crystal, space group, system, measured, method, result
ordered Ga₀.₁₂₅Al₀.₈₇₅N, Cm, at 7.5 GPa, -, DFT (PBEsol), directionally averaged hole effective mass (harmonic mean) 0.692 m₀
CsBr (cesium bromide), Pm3̄m, on the lattice of CsCl, "unstrained CsBr (CsCl type, Pm-3m): band gap = 7.3 eV (mostly low-temperature values)", PBE+D3(BJ), calculated min. direct gap 4.737 eV